CuSbF₆ (copper(I) hexafluoroantimonate) (P-31c), Cd replacing Cu (Cd_Cu), 1 of 6 replaced | DFT-PBEsol | density of states within about 0.4 eV of the Fermi level 0.208 states/eV per atom
MgSnZn2O4 (Cm), (010) surface, 8.4 Å film | DFT-PBEsol | surface energy 0.53 J/m2
CdPo (F-43m), neutral Cd interstitial, 32-atom cell | r2SCAN+rVV10 | theoretical gap between filled and empty levels 0.128 eV
CeCuGe (P6₃/mmc), neutral Ce vacancy (V_Ce), 24-atom supercell | DFT-PBEsol | density of states within about 0.4 eV of the Fermi level 2.827 states/eV per atom | spin polarisation near the Fermi level 41.82 % | net spin moment of the cell 3.778 μB | largest spin moment on one atom 0.559 μB
Cd₂Zn₂S₃Se (R3m), neutral Cd vacancy (V_Cd) (site 1 of 2), 32-atom supercell | r2SCAN+D3(BJ) (remark: doubtful: the moment doesn't fit the electron count, so bands are partly filled on this k-mesh) | theoretical widest gap near the Fermi level 1.703 eV | theoretical gap between filled and empty levels 0.000 eV
WMoAl₂N₄ (P3m1) | PET-MAD-S 1.6 (machine-learned potential) | bulk modulus 229 GPa
TaSn₂ (P3₂12), Pb replacing Sn (Pb_Sn), 1 of 18 replaced | DFT-r2SCAN | lattice constant a 5.383 Å | lattice constant c 7.420 Å | mean distance from the doped site to its 10 nearest neighbours 3.064 Å | change in volume per atom 0.674 %
LaSn₂O₆ (I-42m) | DFT (LDA) | density of states within about 0.4 eV of the Fermi level 0.691 states/eV per atom